DFT results

compound; system; theory; remark; binding energy against dissociation into 2 free H atoms (positive = bound), with charge +2 conserved [eV]; binding energy against dissociation into 2 free H atoms (positive = bound), with charge +1 conserved [eV]; E_b relative to 2 isolated H atoms (E_b > 0 if bound), E_F at the conduction band minimum of GaN [eV]
N vacancy with 2 H atoms added near the interface between Al2O3 and GaN(0001); 1.5 Å into the GaN from interface 1, the Ga face, (0001), of GaN against Al2O3; r²SCAN; "one site in one model; the defect moves or rebonds away from this site; includes a wider rearrangement of the stack; not checked against measurements"; 3.65; 3.62; 3.79